optB86b-vdW gives hexagonal NaAs₄O₆I [P6/mmm] a ΔHf of -1.29 eV/atom.
a learned potential, on a structure that the potential relaxed and DFT didn't gives rhombohedral KCuSc₂Te₄ [R3m] a volume of the MLFF-optimized structure without DFT optimization of 28.63 Å^3/atom, a formation energy from a machine-learning potential on its own relaxed structure without DFT relaxation of -1.179 eV/atom and a MLIP energy above competing phases (MLIP-relaxed structure, no DFT relaxation) of 10 meV per atom.
VASP (r2SCAN) predicts that InP (dopant: Si, doping level: 4×10¹³/cm³, strain: +0.6%) has a dopant binding energy EB of 72.5 meV and a root-mean-square radius of 1.61 nm.
r2SCAN predicts that CaAl2O4 [Cmcm] has a magnetization M of 0.00 Bohr magnetons per atom.
r2SCAN gives rhombohedral LaMgFeH₇ [R-3m] a magnetization M of 0.00 Bohr magnetons per atom.
PBE predicts that the H₃CO–Si(NH)–CH₂–Si–H dimer on a surface strained by +1.5% has a strain and steric energy of 1.15 eV per dimer and an E_ion of 3.35 eV.
r2SCAN gives tetragonal NdSmNi₄Si₄ [P4/mmm] a volume of 15.4 Å^3/atom.
r2SCAN gives a (11-21)-oriented hexagonal Mg₃Au surface [P6₃/mmc] a surface energy σ of 1.03 J/m².